Simulation summary

Formula, Space group, System, Functional, Remark, E_a for diffusion at constant c_v [eV]
ZrB2, P6/mmm, "Os migration by the vacancy mechanism, on Zr's site, paired with a vacancy of Zr", r2SCAN meta-GGA, this method missed its lab check; may not be converged with the cell's size, 4.31
MoC, P-6m2, "Ca migration by the vacancy mechanism, on Mo's site, paired with a vacancy of Mo", PBEsol on r2SCAN geometries, the same calculation in r2SCAN missed its lab check, 2.47
trigonal Ni2Al3, #164, "vacancy-mediated Ta diffusion, replacing aluminum, with an aluminum-site vacancy as its partner", RPBE on r2SCAN geometries, the same calculation in r2SCAN missed its lab check, 0.66
hexagonal HfB2 (hafnium diboride), #191, "vacancy-mediated Zn diffusion, replacing hafnium, with a hafnium-site vacancy as its partner", RPBE on r2SCAN geometries, the same calculation in r2SCAN missed its lab check; may not be converged with the cell's size; an upper bound, 4.89
ScAl, Pm-3m, "Ir migration by the vacancy mechanism, on Al's site, paired with a vacancy of Al", RPBE on r2SCAN geometries, "the same calculation in r2SCAN missed its lab check; the whole cell distorts, so it may depend on the cell's size; an upper bound", 2.25
hexagonal Ta2AlC, #194, "vacancy-mediated Cd diffusion, replacing aluminum, with an aluminum-site vacancy as its partner", RPBE on r2SCAN geometries, the same calculation in r2SCAN missed its lab check, 0.68
orthorhombic ZrSi2 (zirconium disilicide), #63, "vacancy-mediated La diffusion, on Si's site, paired with a Si vacancy, axes c < a < b", RPBE on r2SCAN geometries, the same calculation in r2SCAN missed its lab check, -0.43
cubic ZrN (zirconium mononitride), #225, "vacancy-mediated Ir diffusion, replacing nitrogen, with a nitrogen-site vacancy as its partner", PBEsol on r2SCAN geometries, the same calculation in r2SCAN missed its lab check, 3.46
trigonal W2C (tungsten semicarbide), #162, "vacancy-mediated Ge diffusion, replacing tungsten, with a tungsten-site vacancy as its partner", optB86b-vdW on r2SCAN geometries, the same calculation in r2SCAN missed its lab check, 1.81
IrO2, P42/mnm, "Y migration by the vacancy mechanism, on Ir's site, paired with a vacancy of Ir", PBEsol on r2SCAN geometries, the same calculation in r2SCAN missed its lab check; a structure wasn't relaxed in its final electronic state, 4.24
cubic PtAl2 (platinum dialuminide), #225, "vacancy-mediated Bi diffusion, replacing aluminum, with an aluminum-site vacancy as its partner", RPBE on r2SCAN geometries, the same calculation in r2SCAN missed its lab check, 0.44
cubic TiN (titanium mononitride), #225, "vacancy-mediated Hf diffusion, replacing titanium, with a titanium-site vacancy as its partner", optB86b-vdW on r2SCAN geometries, the same calculation in r2SCAN missed its lab check, 4.50
WC, P-6m2, "Y migration by the vacancy mechanism, on W's site, paired with a vacancy of W", PBEsol on r2SCAN geometries, the same calculation in r2SCAN missed its lab check; may not be converged with the cell's size, 3.00
Mo2C, Pbcn, "Au migration by the vacancy mechanism, on Mo's site, paired with a vacancy of Mo, axes a < c < b", PBEsol on r2SCAN geometries, the same calculation in r2SCAN missed its lab check, 2.47
tetragonal Ti2N (dititanium nitride), #136, "vacancy-mediated Sb diffusion, replacing titanium, with a titanium-site vacancy as its partner", RPBE on r2SCAN geometries, the same calculation in r2SCAN missed its lab check; may not be converged with the cell's size, 0.39
TaC, Fm-3m, "Sc migration by the vacancy mechanism, on Ta's site, paired with a vacancy of Ta", PBEsol on r2SCAN geometries, the same calculation in r2SCAN missed its lab check; a saddle isn't fully relaxed, 5.98
cubic NbC (niobium(IV) carbide), #225, "vacancy-mediated Si diffusion, replacing carbon, with a carbon-site vacancy as its partner", RPBE on r2SCAN geometries, the same calculation in r2SCAN missed its lab check; the ideal crystal is unstable in this method, 2.28
hexagonal TaN (tantalum mononitride), #189, "vacancy-mediated Ru diffusion, replacing tantalum, with a tantalum-site vacancy as its partner", optB86b-vdW on r2SCAN geometries, the same calculation in r2SCAN missed its lab check; may not be converged with the cell's size, 3.53
hexagonal V2AlC (vanadium aluminium carbide), #194, "vacancy-mediated Be diffusion, replacing aluminum, with an aluminum-site vacancy as its partner", r2SCAN meta-GGA, this method missed its lab check, 0.95
cubic NiSi2 (nickel disilicide), #225, "vacancy-mediated Li diffusion, replacing silicon, with a silicon-site vacancy as its partner", PBEsol on r2SCAN geometries, the same calculation in r2SCAN missed its lab check; may not be converged with the cell's size; an upper bound, 1.58
HfN, Fm-3m, "Pd migration by the vacancy mechanism, on Hf's site, paired with a vacancy of Hf", RPBE on r2SCAN geometries, the same calculation in r2SCAN missed its lab check, 2.76
cubic RuSi (ruthenium monosilicide), #221, "vacancy-mediated Ta diffusion, replacing silicon, with a silicon-site vacancy as its partner", optB86b-vdW on r2SCAN geometries, the same calculation in r2SCAN missed its lab check; may not be converged with the cell's size, 3.86
orthorhombic IrSi (iridium monosilicide), #62, "vacancy-mediated Bi diffusion, Si-site species + V_Si pair, cell setting with b < a < c", RPBE on r2SCAN geometries, the same calculation in r2SCAN missed its lab check; an upper bound, 0.81
trigonal Nb2N (niobium subnitride), #162, "vacancy-mediated vanadium diffusion, replacing niobium, with a niobium-site vacancy as its partner", RPBE on r2SCAN geometries, the same calculation in r2SCAN missed its lab check, 2.74